Simulation summary

## orthorhombic silicon carbodiimide nitride (Si2CN4) (#41), Pb-for-C substitution
DD-RSH-CAM results
r_min(Pb–N), charge state q = +1: 2.14 angstrom
Pb dopant offset from the lattice site at q = +1: 1.79 angstrom
r_min(Pb–N), charge state q = 0: 2.11 angstrom
Pb dopant offset from the lattice site at q = 0: 1.56 angstrom
r_min(Pb–N), charge state q = -1: 2.07 angstrom
Pb dopant offset from the lattice site at q = -1: 0.89 angstrom